Calculated properties

formula	system	method	N 2p share of the orbital emptied by vertical ionization [%]	C 2p share of the orbital emptied by vertical ionization [%]	C 2s share of the orbital emptied by vertical ionization [%]	root-mean-square radius of the orbital emptied by vertical ionization [Å]
gaseous AsMe2(NiPr2)	name: (diisopropylamino)dimethylarsine	ωB97M-V//ωB97X-D3(BJ)	71	20	4	1.7